Computed values

When a neutral Ar interstitial in Sc8SnSb5 (I-4) (28-atom cell, from the pure elements) is calculated with DFT (r2SCAN), the energy of formation is 5.79 eV. When the point defect Cd_Al (site 1 of 2) in triclinic Al2Ga3BAs6 (P1, #1) (1-in-4 replacement) is calculated with r2SCAN+D3(BJ)+SOC, the calculated maximum gap around the Fermi energy is 0.343 eV and the calculated occupied-unoccupied gap is 0.000 eV. We ran DFT-PBEsol on the point defect B_C (6-fold site) in rhombohedral Al8C3N4 (R-3m, #166) (1-in-9 replacement) and found that its energy of substitution is -0.43 eV. When the tetragonal VLaO4 (100) surface (P4/nbm, #125) (8.6 Å thick film) is calculated with hybrid DFT (HSE06), the E_vac − E_CBM is 3.49 eV. When the monoclinic Mo2As3 (100) surface (P21/m, #11) (12.0 Å thick film) is calculated with DFT-PBEsol, the surface energy is 1.03 J m⁻². When orthorhombic ZnMg5N4 (Pmmn, #59) is calculated with r2SCAN+D3(BJ), the calculated maximum gap around the Fermi energy is 1.488 eV and the calculated occupied-unoccupied gap is 1.488 eV. When Mg2AgInSe4 (I-42m) is calculated with N12, the bulk modulus B_0 is 48 GPa. We ran DFT-PBEsol on CsLaPbF6 (P321) and found that its formation enthalpy is -3.24 eV atom⁻¹.